First-principles data

Crystal & Space group & System & Theory & Remark & Surface energy [J/m²] \\
\hline
Nb2CN & Imm2 & (100) surface, 4.5 Å film & DFT-PBE & - & 2.70 \\
PdRu3 & Pm-3m & (111) surface, 17.5 Å film & DFT-PBE & doubtful: it includes the strain energy of another functional's geometry & 2.00 \\
NaLi6Sc & R-3m & (10-10) face, 7.2 Å thin film & RPBE & doubtful: it includes the strain energy of another functional's geometry & 0.50 \\
Zn3STe2 & Cm & (010) face, 18.9 Å thin film & DFT-PBE & - & 0.22 \\
ZrCuSiAs & P4/nmm & (100) surface, 5.5 Å film & optB88-vdW & doubtful: it includes the strain energy of another functional's geometry & 1.89 \\
rock-salt HfN & Fm-3m & (001) surface, 13.6 Å film & PET-OMAD-S (machine-learned potential) & - & 1.42 \\
HgGeSb2 & R3m & (11-20) face, 4.5 Å thin film & MACE-MPA-0 (machine-learned potential) & - & 0.19 \\
CoFe & Cmmm & (010) surface, 6.0 Å film & DFT (LDA) & doubtful: it includes the strain energy of another functional's geometry & 2.80 \\
cubic BAs & F-43m & (110) face, 15.3 Å thin film & RPBE & - & 1.28 \\
BaSrSi4 & I-4m2 & (100) face, 4.5 Å thin film & vdW-DF-cx & doubtful: it includes the strain energy of another functional's geometry & 1.05 \\
ThCoGa4 & Cmcm & (110) surface, 8.0 Å film & DFT-PBEsol & - & 1.51 \\
HgCd2ZnO4 & P3m1 & (11-20) face, 3.5 Å thin film & DFT (r2SCAN) & doubtful: it includes the strain energy of another functional's geometry & 0.43 \\